{"formula": "TcPdO4", "sg": "P21/c", "case": "+1.5% biaxial strain in the (001) plane", "xc": "DFT-PBEsol", "electronic DOS in a window of about ±0.4 eV centered on the Fermi energy [states/eV per atom]": 0.560, "E(ε) − E(0) [meV per atom]": 3.305, "mean biaxial stress (tension positive) [GPa]": 3.410}
{"formula": "HfZrTi2C2N2", "sg": "C2/m", "xc": "r2SCAN+D3(BJ)", "electronic DOS in a window of about ±0.4 eV centered on the Fermi energy [states/eV per atom]": 0.318}